DFT results

clean C54-TiSi$_{2}$(001) relative to a-SiO$_{2}$ with a surface coverage of 4.1 OH nm⁻², initial uptake of HfI4 with no inhibitor, precursor pressure of 10 Pa by transition-state theory on rev-vdW-DF2//r²SCAN+rVV10 (no better than guessing on published processes) (remark: this method missed its lab check on sticking probabilities; first steps on ideal surfaces, not a film's selectivity; one patch of a glass that a learned potential made; the reference surface relaxed to a lower form; the slab has a lower form; this approach missed its lab check on selectivity; uptake on TiSi2(001) may be too high) => log10 of the uptake rate on TiSi2(001) over that on SiO2 (150 °C) 0.0, log10 of the uptake rate on TiSi2(001) over that on SiO2 (250 °C) 0.0, log10 of the uptake rate on TiSi2(001) over that on SiO2 (350 °C) 0.2